When TiSn2 (Fddd) (keeping the MoSn2 lattice) is calculated with DFT-r2SCAN, the calculated bandgap energy is 0.00 eV.
We ran r2SCAN+D3(BJ) on Zr3Te2Se (C2/m) and found that its average Zr-site bond length (9 nearest neighbors) is 3.041 Å.
When In2GaAl2N5 (I-4m2) is calculated with DFT-PBEsol, the volume per atom is 12.5 Å^3/atom.
We ran DFT-r2SCAN on RbGaHf2O6 (P4/mmm) (+4.5% equibiaxial strain in (110)) and found that its lattice parameter a is 6.037 Å, its unit-cell parameter c is 4.225 Å, its ρ_calc is 6.573 g/cm^3, its ⟨dNN⟩ is 2.097 Å, its minimum distance from Ga to its nearest neighbors is 1.888 Å and its longest Ga bond length in the first coordination shell is 1.956 Å.